Simulation summary

bare TiN(100), Mo(CO)6 adsorbed on a full inhibitor layer of acetic acid (bound by AcOH → C2H3O2* + ½ H2; 5.6 per nm²), 1.78 nm² cell by r²SCAN+rVV10 -> shortest distance from the molecule's C to an inhibitor's H 2.77 Å, height of the precursor's Mo above the undisturbed layer's top heavy atom 2.8 Å, net Bader charge of the adsorbed molecule -0.03 e